We ran r2SCAN meta-GGA on Cs2AgI (Fm-3m) and found that its mass density is 4.41 g/cm3, its formation energy with respect to competing phases is 75 meV atom⁻¹ and its cohesion energy is 2.19 eV per atom.

When tetragonal LaCu2Au4 (I4/mmm) is calculated with r2SCAN meta-GGA, the net magnetization is 0.0 μB/atom.

When tetragonal Ti5Co2ZnC5 (P4/mmm) is calculated with GGA-PBEsol, the average volume per atom is 10 A^3/atom.

When monoclinic MnPdSb6 (C2/m) is calculated with r2SCAN+rVV10, the net magnetization is 0.0 μB/atom.